Computed values

Rb8CmO6 (#2) | r2SCAN+rVV10 | nearest-neighbour distance d(Cm–O) 2.15 Å | Rb–O nearest-neighbor distance 2.56 Å
C5H9Cl2O3V (#15) | r2SCAN+rVV10 | H–C nearest-neighbor distance 1.09 Å | C–O nearest-neighbor distance 1.41 Å | V–O nearest-neighbor distance 1.58 Å | V–Cl nearest-neighbor distance 2.23 Å
post-perovskite diiron trioxide | r2SCAN+U | Fe–O nearest-neighbor distance 2.00 Å
Ca3Ir (#62) | r2SCAN | Ca–Ir nearest-neighbor distance 2.82 Å